First-principles data

reaction intermediate of GaH(CH₃)₂ + BH₃ → GaH₂(CH₃) + BH₂CH₃ (ligand exchange, gas phase), singlet, with both the old and the new bonds / ωB97X-D3(BJ) / Ga–C separation for the bond that undergoes scission in the reaction 2.26 Å / Mayer bond order (MBO) of the Ga–C bond cleaved during the reaction 0.34 / B–H separation for the bond that undergoes scission in the reaction 1.32 Å / Mayer bond order (MBO) of the B–H bond cleaved during the reaction 0.47 / r(Ga–H) for the bond made in the reaction 1.73 Å / Mayer bond order of the Ga–H bond formed in the reaction 0.47